DFT results

PET-OMat-S (machine-learned potential) predicts that NbZr2C (Cmcm) (+1% biaxial strain in the (010) plane) (remark: without LO-TO splitting) has a top zone-centre optical mode of 463 cm-1.